1. orthorhombic AlVNb6 in Cmmm: r2SCAN meta-GGA μ0M 0.11 T, spin polarization of the density of states at the Fermi level -18 %
2. trigonal RuMnCaO6 in P312: r2SCAN+U μ0M 0.11 T, spin polarization of the density of states at the Fermi level -100 %
3. tetragonal InMn7N2 in P4/mmm: r2SCAN meta-GGA μ0M 0.23 T, spin polarization of the density of states at the Fermi level -23 %
4. tetragonal MnSr4P4 in P42/nmc: r2SCAN+rVV10 μ0M 0.14 T, spin polarization of the density of states at the Fermi level 100 %